Computed values

- neutral K atom interacting with a neutral Ba atom in vacuum, lowest state found, repulsive part of V(R), classical collision of moving Ba with stationary K, lab-frame projectile energy: scalar-relativistic r2SCAN (remark: not checked against measurements) nuclear stopping cross section (at 451 eV) 807 eV Å², nuclear stopping cross section (at 1354 eV) 1400 eV Å², nuclear stopping cross section (at 4512 eV) 2280 eV Å², nuclear stopping cross section (at 13537 eV) 3370 eV Å²
- reaction Ir(C2H4)2Cp(g) + Al(CH3)3(g) → IrAl(s) + CpH(g) + 2 C2H4(g) + 2/3 C2H2(g) + 5/3 CH4(g): CCSD(T) with measured sublimation enthalpies and rev-vdW-DF2's formation energy of the solid reaction enthalpy at 298 K -0.69 eV
- amorphous HfO$_2$ with 6.7×10¹⁴ F atoms/cm², reaction Hf(OCH3)3* + F* + CH3OH(g) → Hf(OCH3)4* + HF(g) at a top Hf atom (originally bonded to 5 F and 1 O), in-plane supercell area: 1.19 nm2: HSE06-D3(BJ)//r2SCAN+rVV10 (remark: not checked against measurements; one patch of a glass that a learned potential made; the surface is metastable, as it has a lower form) reaction energy of the ligand's uptake 0.23 eV
- amorphous-state GaF$_3$, reaction Ga* + 3 F* + Hacac(g) → Ga vacancy + GaF2(acac)(g) + HF(g) at a top Ga atom (originally bonded to 5 F), in-plane supercell area: 1.39 nm2: ωB97M-V//r2SCAN+rVV10 (remark: r2SCAN+rVV10 missed its lab check on which materials etch; one site of one small amorphous model) overall reaction energy per atom removed 1.87 eV